PBEsol gives GaN (wurtzite), Sb content 4.17% of cation sites (zero external stress, random alloy modelled by one Ga₄₆Sb₂N₄₈ SQS) (remark: not checked against measurements) a static dielectric constant in the c-plane, strain-clamped of 12.75 and an ε_zz (static, z ∥ c) at constant strain of 14.19.
HSE06 gives an O vacancy with 2 N in place of 2 O beside it near the interface of amorphous Al2O3 on bixbyite In2O3(001) (z = 0.1 Å into amorphous Al₂O₃, with z = 0 at interface 1) (remark: one site in one model; this method missed its lab check) an a_iso (14N, atom with the most spin, q = +3) of 27.4 MHz.